Calculations on monoclinic Mn4As3 (C2/m) with HSE06 (remark: not the ground state) yield a magnetic moment of 1.98 μB per atom. With HLE17, we obtain for C10H14N4NiO10 (P-1) a magnetic moment of 0.05 μB per atom. With LDA, we obtain for rhombohedral FeScO3 (R-3c) a magnetic moment of 0.69 μB per atom. With HSE06, we obtain for orthorhombic GaMnZr2Hf3Sb2 (Amm2) (FM ordering) a magnetic moment of 0.41 μB per atom.